Calculated properties

Sc5InGa4 (P4/mmm, #123); r²SCAN; occupation n_4s per Ga atom: 1.2; Ga 4s-band center vs. E_F (occupied states): -6.81 eV; occupation n_4p per Ga atom: 2.4; Ga 4p-band center vs. E_F (occupied states): -2.76 eV
TlCeCu2F8 (I422, #97); r²SCAN+U; occupation n_4f per Ce atom: 1.1; normalized first moment of the occupied Ce 4f projected density of states about the VBM: -0.59 eV; occupation n_3d per Cu atom: 9.2; normalized first moment of the occupied Cu 3d projected density of states about the VBM: -3.19 eV; occupation n_2p per F atom: 5.6; normalized first moment of the occupied F 2p projected density of states about the VBM: -5.26 eV
Ba2PbUS6 (C2/m, #12); r²SCAN+rVV10; occupation n_5f per U atom: 2.8; normalized first moment of the occupied U 5f projected density of states about the VBM: -1.52 eV; occupation n_3p per S atom: 4.7; normalized first moment of the occupied S 3p projected density of states about the VBM: -2.04 eV
Ba2MnNbS6 (Fm-3m, #225); r²SCAN; occupation n_5p per Ba atom: 6.0; Ba 5p-band center vs. E_F (occupied states): -12.59 eV; occupation n_3d per Mn atom: 5.3; Mn 3d-band center vs. E_F (occupied states): -3.28 eV; occupation n_4d per Nb atom: 3.9; occupation n_3p per S atom: 4.9
LaMn2Al10 (Cmcm); r²SCAN; occupation n_5d per La atom: 2.5; La 5d-band center vs. E_F (occupied states): -2.69 eV; occupation n_4f per La atom: 0.2; La 4f-band center vs. E_F (occupied states): -1.40 eV; occupation n_3d per Mn atom: 5.9; Mn 3d-band center vs. E_F (occupied states): -2.23 eV
Hf2Zn2Al (Cmmm, #65); r²SCAN; occupation n_5d per Hf atom: 3.5; Hf 5d-band center vs. E_F (occupied states): -1.94 eV; occupation n_3d per Zn atom: 9.9; Zn 3d-band center vs. E_F (occupied states): -7.40 eV; occupation n_3p per Al atom: 2.6; Al 3p-band center vs. E_F (occupied states): -2.86 eV
Y2CoSn6 (Cmmm, #65); r²SCAN; occupation n_4d per Y atom: 2.2; Y 4d-band center vs. E_F (occupied states): -2.12 eV; occupation n_3d per Co atom: 8.1; Co 3d-band center vs. E_F (occupied states): -1.23 eV; occupation n_5s per Sn atom: 1.4; Sn 5s-band center vs. E_F (occupied states): -7.34 eV
Sr4Th3UN8 (R-3m, #166); r²SCAN; occupation n_5f per U atom: 2.6; U 5f-band center vs. E_F (occupied states): -2.09 eV; occupation n_2p per N atom: 4.2; N 2p-band center vs. E_F (occupied states): -3.17 eV
Ba2CaPd4Sb3 (P-4m2); r²SCAN+rVV10; occupation n_5p per Ba atom: 6.0; Ba 5p-band center vs. E_F (occupied states): -13.59 eV; occupation n_4d per Pd atom: 9.5; Pd 4d-band center vs. E_F (occupied states): -3.08 eV; occupation n_5s per Sb atom: 1.7; Sb 5s-band center vs. E_F (occupied states): -9.66 eV
HfZn2Sn (P4/mmm, #123); r²SCAN; occupation n_5p per Sn atom: 3.3; Sn 5p-band center vs. E_F (occupied states): -4.14 eV
SnBiP2 (R-3m); r²SCAN; occupation n_5s per Sn atom: 1.5; Sn 5s-band center vs. E_F (occupied states): -6.98 eV; occupation n_5p per Sn atom: 2.1; occupation n_6s per Bi atom: 1.9; Bi 6s-band center vs. E_F (occupied states): -10.83 eV; occupation n_6p per Bi atom: 2.6
Ba2TiSe3S (Immm, #71); r²SCAN+rVV10; occupation n_3p per S atom: 4.9; S 3p-band center vs. E_F (occupied states): -2.80 eV
MgRu2B2 (P4/mbm); r²SCAN; occupation n_4d per Ru atom: 7.4; Ru 4d-band center vs. E_F (occupied states): -3.37 eV; occupation n_2p per B atom: 2.5; B 2p-band center vs. E_F (occupied states): -4.94 eV
Ni2CoTeO6 (R3, #146); r²SCAN+U; occupation n_3d per Ni atom: 8.2; normalized first moment of the occupied Ni 3d projected density of states about the VBM: -2.69 eV; occupation n_3d per Co atom: 7.2; normalized first moment of the occupied Co 3d projected density of states about the VBM: -2.49 eV; occupation n_5s per Te atom: 0.7; normalized first moment of the occupied Te 5s projected density of states about the VBM: -10.21 eV
Ta4AuC2S (P-6m2, #187); r²SCAN; occupation n_3p per S atom: 4.5; S 3p-band center vs. E_F (occupied states): -6.47 eV
Ce2UNpN4 (P2/m, #10); r²SCAN; occupation n_5f per U atom: 2.7; U 5f-band center vs. E_F (occupied states): -1.46 eV; occupation n_6d per Np atom: 1.7; Np 6d-band center vs. E_F (occupied states): -3.21 eV; occupation n_5f per Np atom: 3.9; Np 5f-band center vs. E_F (occupied states): -1.27 eV
K3(HF)2(HSO4)(SO4) (C2, #5); r²SCAN; occupation n_2p per O atom: 4.9; normalized first moment of the occupied O 2p projected density of states about the VBM: -2.55 eV; occupation n_2p per F atom: 5.7; normalized first moment of the occupied F 2p projected density of states about the VBM: -3.34 eV
C14H13BrN2OS (P-1, #2); r²SCAN+rVV10; occupation n_2p per N atom: 3.6; normalized first moment of the occupied N 2p projected density of states about the VBM: -6.03 eV; occupation n_3p per S atom: 4.4; normalized first moment of the occupied S 3p projected density of states about the VBM: -1.29 eV; occupation n_4p per Br atom: 5.0; normalized first moment of the occupied Br 4p projected density of states about the VBM: -2.38 eV
Sc2ZnIn5 (Amm2); r²SCAN; occupation n_5p per In atom: 2.2; In 5p-band center vs. E_F (occupied states): -3.51 eV
La2RhGa3 (Fmmm, #69); r²SCAN; occupation n_4s per Ga atom: 1.1; Ga 4s-band center vs. E_F (occupied states): -6.41 eV; occupation n_4p per Ga atom: 2.1; Ga 4p-band center vs. E_F (occupied states): -2.18 eV
NaTlUS3 (P21/m, #11); r²SCAN+rVV10; occupation n_3p per S atom: 4.6; S 3p-band center vs. E_F (occupied states): -3.13 eV
BaCa2Zn2 (Cmmm, #65); r²SCAN; occupation n_5p per Ba atom: 6.0; Ba 5p-band center vs. E_F (occupied states): -14.45 eV; occupation n_3d per Zn atom: 10; Zn 3d-band center vs. E_F (occupied states): -7.34 eV
Ba6ZnAl (I4/mmm); r²SCAN; occupation n_5p per Ba atom: 6.0; Ba 5p-band center vs. E_F (occupied states): -14.52 eV; occupation n_3d per Zn atom: 10; Zn 3d-band center vs. E_F (occupied states): -7.24 eV; occupation n_3p per Al atom: 3.3; Al 3p-band center vs. E_F (occupied states): -0.89 eV
LaMn4P12 (Im-3, #204); r²SCAN; occupation n_5d per La atom: 2.2; La 5d-band center vs. E_F (occupied states): -4.86 eV; occupation n_4f per La atom: 0.3; La 4f-band center vs. E_F (occupied states): -2.04 eV; occupation n_3d per Mn atom: 5.9; Mn 3d-band center vs. E_F (occupied states): -2.47 eV
La2NiIr3Al4 (P-4m2); r²SCAN; occupation n_5d per La atom: 2.1; La 5d-band center vs. E_F (occupied states): -2.95 eV; occupation n_4f per La atom: 0.2; La 4f-band center vs. E_F (occupied states): -2.14 eV; occupation n_3d per Ni atom: 8.9; Ni 3d-band center vs. E_F (occupied states): -2.06 eV
YSc2Se4 (P2/m); r²SCAN; occupation n_4d per Y atom: 2.0; occupation n_3d per Sc atom: 1.7; occupation n_4p per Se atom: 4.7; Se 4p-band center vs. E_F (occupied states): -4.11 eV
chalcopyrite AgAlS2 (I-42d); r²SCAN; occupation n_4d per Ag atom: 9.9; normalized first moment of the occupied Ag 4d projected density of states about the VBM: -2.62 eV; occupation n_3p per Al atom: 1.6; occupation n_3p per S atom: 4.9; normalized first moment of the occupied S 3p projected density of states about the VBM: -2.93 eV
LaRuGe (I4/mmm); r²SCAN; occupation n_5d per La atom: 2.1; La 5d-band center vs. E_F (occupied states): -2.40 eV; occupation n_4f per La atom: 0.2; La 4f-band center vs. E_F (occupied states): -1.88 eV; occupation n_4d per Ru atom: 7.3; Ru 4d-band center vs. E_F (occupied states): -2.33 eV
Na3BN2 (P21/c); r²SCAN; occupation n_2p per B atom: 1.6; normalized first moment of the occupied B 2p projected density of states about the VBM: -2.86 eV; occupation n_2p per N atom: 4.4; normalized first moment of the occupied N 2p projected density of states about the VBM: -1.96 eV
Ru2AsP3 (Pm, #6); r²SCAN; occupation n_3p per P atom: 3.3; normalized first moment of the occupied P 3p projected density of states about the VBM: -3.81 eV
NiTeS (Pmn21, #31); r²SCAN; occupation n_3p per S atom: 4.6; normalized first moment of the occupied S 3p projected density of states about the VBM: -4.53 eV
CeOsGe3 (I4mm, #107); r²SCAN; occupation n_5d per Ce atom: 2.1; Ce 5d-band center vs. E_F (occupied states): -2.88 eV; occupation n_4f per Ce atom: 1.2; Ce 4f-band center vs. E_F (occupied states): -0.40 eV; occupation n_5d per Os atom: 7.2; Os 5d-band center vs. E_F (occupied states): -2.69 eV